A Sr atom occupying a Sc lattice site in cubic Sc2O3 (Ia-3) (Wyckoff 8a site, 6-fold coordinated by O, mean neighbour distance 2.12 Å) was studied in DD-RSH-CAM, where its distance from the Sr atom to its nearest neighbour, O (charge +1) equals 2.36 Å, its displacement of the Sr atom from the lattice site (charge +1) equals 0.00 Å, its distance from the Sr atom to its nearest neighbour, O (charge -1) equals 2.38 Å and its displacement of the Sr atom from the lattice site (charge -1) equals 0.01 Å.

A Sr atom occupying a Pb lattice site in Pb2ZrTiO6 (R3m) (Wyckoff 3a site, 9-fold coordinated by O, mean neighbour distance 2.77 Å) was studied in DD-RSH-CAM (remark: this charge state isn't settled), where its distance from the Sr atom to its nearest neighbour, O (charge +4) equals 2.55 Å, its displacement of the Sr atom from the lattice site (charge +4) equals 0.26 Å, its distance from the Sr atom to its nearest neighbour, O (charge 0) equals 2.61 Å and its displacement of the Sr atom from the lattice site (charge 0) equals 0.18 Å.